DFT results

Within GGA-PBEsol, In3Ga2N5 (Imm2) is found to have a lowest ω_opt(Γ) (< 0 if imaginary) of 81.05 1/cm, an orientation-averaged phonon thermal conductivity at 300 K of 57.62 W m⁻¹ K⁻¹ and a κl,avg (300 K, no isotope scattering) of 59.81 W m⁻¹ K⁻¹.

Within r²SCAN, intermetallic ScZrRuCo (F-43m) (remark: doubtful: a missing or small moment may come from starting with too little spin, or none) is found to have an electronic density of states near the Fermi level (within about 0.2 eV) of 0.432 states/eV per atom and a ⟨vF⟩ of 3.565 10⁵ m/s.

the barium cadmium tungsten oxide Ba2CdWO6 (I4/m) (under 2 GPa pressure) was studied in HSE06, where its mean atomic volume equals 14.3 Å³ per atom.

Within HSE06, LaLu2NO2 (P-3m1) is found to have an electronic density of states near the Fermi level (within about 0.2 eV) of 0.103 states/eV per atom.

Ga2Al5Sb7 (R3m) was studied in PET-OMat-S+D3(BJ) (machine-learned potential), where its Voigt–Reuss–Hill shear modulus equals 28.37 GPa, its Young's modulus E in the Hill approximation equals 72.06 GPa, its second-order elastic constant C11 equals 95.77 GPa, its second-order elastic constant C12 equals 33.56 GPa, its second-order elastic constant C13 equals 27.22 GPa and its second-order elastic constant C33 equals 102.2 GPa.

Within r²SCAN, the hafnium zirconium tin sulfide Hf2ZrSnS8 (C2/m) (remark: doubtful: it includes the strain energy of another functional's geometry) is found to have an enthalpy of formation of -1.45 eV/atom.

Zn7Se6Te (Imm2) was studied in DD-PBE0, where its calculated bandgap energy equals 1.64 eV.

intermetallic Hf2RhAu3 (P4mm) (uniaxial strain ∥ [110]: +1%, transverse dimensions constant) was studied in HISS, where its electronic density of states near the Fermi level (within about 0.2 eV) equals 0.325 states/eV per atom, its strain energy Es equals 1.813 meV/atom and its uniaxial stress (tension positive) equals 3.203 GPa.

oP10-chromium tetraboride was studied in vdW-DF-cx, where its calculated bandgap energy equals 0.00 eV.

Within r²SCAN, Ca4PNBr2 (P2/m) is found to have a static k value of 16.9.

Within r²SCAN, Be2Hg2STe3 (Pmm2) (remark: without LO-TO splitting) is found to have a highest optical phonon frequency at Γ of 485 1/cm.

WMoSiGe3 (Amm2) was studied in PBEsol+SOC, where its electronic density of states near the Fermi level (within about 0.2 eV) equals 0.190 states/eV per atom.